DFT results

[RPBE//rev-vdW-DF2] dissociation of adsorbed SiBrI into adsorbed SiI and adsorbed Br on the Si-terminated (021) surface of C49-TiSi₂ (indexed with a < c < b) (remark: the surface itself rearranges): reaction barrier measured from the adsorbed reactant = 0.20 eV